Computed values

| formula | space group | case | method | calculated gap between the highest occupied and lowest unoccupied levels [eV] |
|---|---|---|---|---|
| Ba<sub>2</sub>MgAl<sub>2</sub>As<sub>4</sub> | P-1 | substitutional silver impurity at the magnesium site (Ag<sub>Mg</sub>), 1/4 substitution | r2SCAN meta-GGA | 0.000 |